Simulation summary

Ti<sub>2</sub>AlC [R-3m], biaxially strained by -1.5% in the (11-20) plane by OFR2 => DOS within ~0.2 eV of E<sub>F</sub> 0.349 states/eV per atom, Fermi-surface average of v<sub>F</sub> 4.062 10⁵ m/s, energy difference ΔE with respect to the unstrained lattice 7.225 meV/atom, direction-averaged in-plane stress σ<sub>ip</sub> (positive for tension) -5.294 GPa
SrCa2Zn2Ga2 [R-3m] by r2SCAN+SOC => DOS within ~0.2 eV of E<sub>F</sub> 0.347 states/eV per atom
α-Ti [P63/mmc], +2% uniaxial strain along [0001], other dimensions held by LDA => DOS within ~0.2 eV of E<sub>F</sub> 1.159 states/eV per atom, Fermi-surface average of v<sub>F</sub> 2.661 10⁵ m/s, energy difference ΔE with respect to the unstrained lattice 4.253 meV/atom, applied uniaxial stress (σ > 0 for tension) 3.887 GPa
Sr5In [R32] by HSE06 (remark: doubtful: the average over energy may be far from the value at the Fermi level itself, and can even change the other way) => DOS within ~0.2 eV of E<sub>F</sub> 0.998 states/eV per atom
MoMn2Al [Fm-3m] by LDA (VWN) => DOS within ~0.2 eV of E<sub>F</sub> 1.375 states/eV per atom, Fermi-surface average of v<sub>F</sub> 1.777 10⁵ m/s, highest spin magnetic moment among all atomic sites 0.000 Bohr magnetons
MgPt<sub>2</sub>Zn<sub>2</sub>Ga<sub>2</sub> [R-3m] by SCAN => DOS within ~0.2 eV of E<sub>F</sub> 0.227 states/eV per atom
CaGa3Al [I4mm], at 8 GPa by LDA => DOS within ~0.2 eV of E<sub>F</sub> 0.177 states/eV per atom
La<sub>2</sub>ZnGa [Pmm2] by BLYP => DOS within ~0.2 eV of E<sub>F</sub> 0.871 states/eV per atom, Fermi-surface average of v<sub>F</sub> 2.592 10⁵ m/s
W<sub>7</sub>Ge [Pm-3] by r²SCAN => DOS within ~0.2 eV of E<sub>F</sub> 0.446 states/eV per atom
HfSnS<sub>2</sub>Te<sub>2</sub> [P3m1] by MS-B86bl => DOS within ~0.2 eV of E<sub>F</sub> 0.216 states/eV per atom
SrMn<sub>2</sub>Sb<sub>2</sub> [P-3m1], biaxially strained by -1% in the (0001) plane by GGA-PBEsol (remark: not the ground state) => DOS within ~0.2 eV of E<sub>F</sub> 1.182 states/eV per atom, spin polarisation of the electronic states near the Fermi level -50.38 %, highest spin magnetic moment among all atomic sites 3.191 Bohr magnetons, energy difference ΔE with respect to the unstrained lattice 1.172 meV/atom, direction-averaged in-plane stress σ<sub>ip</sub> (positive for tension) -0.750 GPa
Mn<sub>2</sub>OsSi [F-43m] by GGA-PBEsol (remark: not the ground state) => DOS within ~0.2 eV of E<sub>F</sub> 0.344 states/eV per atom, Fermi-surface average of v<sub>F</sub> 2.532 10⁵ m/s, spin polarisation of the electronic states near the Fermi level 61.64 %, shear modulus (VRH average) 136.9 GPa, polycrystalline Young's modulus (Hill) 352.1 GPa, single-crystal elastic constant C11 410.6 GPa
ScRhCu<sub>4</sub> [F-43m] by LDA => DOS within ~0.2 eV of E<sub>F</sub> 0.656 states/eV per atom
Rh2CuZn3 [Cmmm] by r²SCAN => DOS within ~0.2 eV of E<sub>F</sub> 0.171 states/eV per atom
InGaNSb [Pm], on the lattice of InGaNAs by HISS => DOS within ~0.2 eV of E<sub>F</sub> 0.210 states/eV per atom
L12 PtPd<sub>3</sub> by LDA (VWN) => DOS within ~0.2 eV of E<sub>F</sub> 1.982 states/eV per atom, Fermi-surface average of v<sub>F</sub> 2.753 10⁵ m/s
YAlGa [P-6m2], at the lattice parameters of YAlSi by HISS => DOS within ~0.2 eV of E<sub>F</sub> 0.358 states/eV per atom, Fermi-surface average of v<sub>F</sub> 7.168 10⁵ m/s
Ti<sub>5</sub>Ru [Cmmm] by r²SCAN => DOS within ~0.2 eV of E<sub>F</sub> 1.117 states/eV per atom
VCu<sub>5</sub> [Cmmm] by r²SCAN (remark: not the ground state) => DOS within ~0.2 eV of E<sub>F</sub> 0.510 states/eV per atom, spin polarisation of the electronic states near the Fermi level 18.80 %, highest spin magnetic moment among all atomic sites 2.073 Bohr magnetons
LaPdGeO [P4/nmm] by r²SCAN => DOS within ~0.2 eV of E<sub>F</sub> 0.272 states/eV per atom
Mo<sub>2</sub>CP [P6<sub>3</sub>/mmc], at the lattice parameters of V<sub>2</sub>CP by LAK (remark: doubtful) => DOS within ~0.2 eV of E<sub>F</sub> 0.473 states/eV per atom
ruthenium metal (Ru), +2% [1-100] uniaxial strain by HSE06 => DOS within ~0.2 eV of E<sub>F</sub> 0.635 states/eV per atom, Fermi-surface average of v<sub>F</sub> 8.077 10⁵ m/s, energy difference ΔE with respect to the unstrained lattice 9.746 meV/atom, applied uniaxial stress (σ > 0 for tension) 11.38 GPa
CaScGe<sub>2</sub> [Amm2], at the lattice parameters of YScGe<sub>2</sub> by AM05 => DOS within ~0.2 eV of E<sub>F</sub> 0.604 states/eV per atom, Fermi-surface average of v<sub>F</sub> 3.649 10⁵ m/s
MnGa [Cmcm], +3.6% shear deformation between [100] and [010] by TM => DOS within ~0.2 eV of E<sub>F</sub> 0.676 states/eV per atom, Fermi-surface average of v<sub>F</sub> 4.070 10⁵ m/s, spin polarisation of the electronic states near the Fermi level -34.31 %, highest spin magnetic moment among all atomic sites 3.151 Bohr magnetons
SrPdP [I41md], -1.5% uniaxial strain along [100] by LDA => DOS within ~0.2 eV of E<sub>F</sub> 0.411 states/eV per atom, energy difference ΔE with respect to the unstrained lattice 1.460 meV/atom, applied uniaxial stress (σ > 0 for tension) -1.451 GPa
Zr<sub>2</sub>Co<sub>2</sub>Ag [Immm] by HSEsol => DOS within ~0.2 eV of E<sub>F</sub> 0.436 states/eV per atom, spin polarisation of the electronic states near the Fermi level -7.74 %, highest spin magnetic moment among all atomic sites 1.402 Bohr magnetons
HfZr<sub>4</sub>Ag [P4/mmm] by LAK => DOS within ~0.2 eV of E<sub>F</sub> 1.009 states/eV per atom
MnNbPt<sub>2</sub> [P4/mmm] by GGA-PBEsol => DOS within ~0.2 eV of E<sub>F</sub> 0.337 states/eV per atom, Fermi-surface average of v<sub>F</sub> 4.941 10⁵ m/s, spin polarisation of the electronic states near the Fermi level -56.03 %, shear modulus (VRH average) 139.0 GPa, polycrystalline Young's modulus (Hill) 350.5 GPa, single-crystal elastic constant C11 359.4 GPa
Au<sub>2</sub>NiIn [I4/mmm] by AM05 => DOS within ~0.2 eV of E<sub>F</sub> 0.497 states/eV per atom, Fermi-surface average of v<sub>F</sub> 7.573 10⁵ m/s
La<sub>2</sub>NiN<sub>2</sub> [I4/mmm] by GGA-PBEsol => DOS within ~0.2 eV of E<sub>F</sub> 0.265 states/eV per atom, shear modulus (VRH average) 56.01 GPa, polycrystalline Young's modulus (Hill) 145.7 GPa, single-crystal elastic constant C11 203.5 GPa, single-crystal elastic constant C12 87.55 GPa, single-crystal elastic constant C13 61.34 GPa
In<sub>2</sub>Te [C2/m] by HSE06 (remark: doubtful) => DOS within ~0.2 eV of E<sub>F</sub> 0.285 states/eV per atom
tetragonal yttrium disilicide, under biaxial strain of +1.5% in the (001) plane, other dimensions fixed by SCAN => DOS within ~0.2 eV of E<sub>F</sub> 0.428 states/eV per atom